DFT results

The etch step (*O)3SiF + Cl2(g) → (*O)2SiClF + *OCl (Cl2 breaking the Si-O back bond) on am-SiO<sub>2</sub> with 4.1 F per nm² of surface (initial bond lengths at one Si site: Si–F 1.56 Å, Si–O 1.61, 1.62, 1.63 Å, cell area 1.45 nm²) was studied in r²SCAN+rVV10 (remark: not checked against measurements; one patch of a glass that a learned potential made; one site of one small amorphous model; the surface is metastable, as it has a lower form), where its adsorption energy before reaction (negative if bound) equals -0.37 eV, its reaction energy with the separated reactants as the zero of energy equals 0.28 eV and its best-site reaction energy, ΔE<sub>r</sub>, with the separated reactants as the zero of energy equals 0.10 eV.